According to r2SCAN, interstitial He at the Si core of the Lomer edge dislocation in SiC (F-43m) (Burgers vector 1/2⟨110⟩, line along ⟨110⟩, glide plane (001), core structure: 5/7 ring, one defect per 12.3 Å of line) (remark: the crystal between the cell's cores is strongly sheared) has a distance from He to its nearest atom (at the core, charge 0) of 2.28 Å, a Löwdin charge of He (at the core, charge 0) of 0.08 e, a distance of its best site from the core's centre (charge 0) of 1.0 Å and an excess Voronoi volume of its best site in the clean core (charge 0) of 16.9 %.